Calculated properties

the (110) V3Cr5 surface (space group P4/mmm) (10.1 Å film) was studied in MS-B86bl, where its work function equals 4.63 eV.
Within MGGAC, the (110) Ti4IrCu surface (space group P4/mmm) (8.5 Å film) is found to have a work function of 4.19 eV.
Within HISS, the (11-20) Ti2AlC surface (space group R3m) (6.1 Å film) is found to have a work function of 3.06 eV.
the (001) YNi4Sn6 surface (space group I-42m) (9.3 Å film) was studied in DFT-PBEsol, where its work function equals 4.53 eV.
Within DFT-HSE06, the (111) PdIn2 surface (space group Fm-3m) (14.7 Å film) is found to have a work function of 4.06 eV.
Within DFT-PBEsol, the (001) surface of Ti2V2C3 (space group C2/m) (4.9 Å film) is found to have a work function of 3.77 eV.
Within WC, a (10-11) film of Pt2B (about 10 Å thick, with Pd for the outermost Pt) is found to have a work function of 5.02 eV.
Within DFT-HSE06, the (100) VRh2Ga surface (space group I4/mmm) (5.9 Å film) is found to have a work function of 4.29 eV.